* bare GaN(10-10), surface Ga atom (bonded to 3 N, and to Pt of the adsorbate; level with the adsorbate-free surface's top heavy atom) beside reacted Pt(MeCp)Me3 (split into C8H13Pt (on Ga and N) and CH3 (on Ga)), coverage 1.01 per nm²: PBEsol ΔSCF on r2SCAN+rVV10 geometries (remark: its lab check passed, but had no case like this; other products may be lower) Ga 2p3/2 core-level shift with respect to the substrate line -0.03 eV
* hydroxylated β-Ga₂O₃(010) surface with 5.8 terminal and 5.8 bridging OH groups per nm², surface Ga atom (bonded to 5 O, and to O of the adsorbate; 1.8 Å below the adsorbate-free surface's top heavy atom) beside reacted acetylacetone (enol) (split into C5H7O2 (on Ga) and H (on O)), θ = 0.73 nm⁻²: PBEsol ΔSCF on r2SCAN+rVV10 geometries (remark: its lab check passed, but had no case like this; other products may be lower) Ga 2p3/2 core-level shift with respect to the substrate line -0.10 eV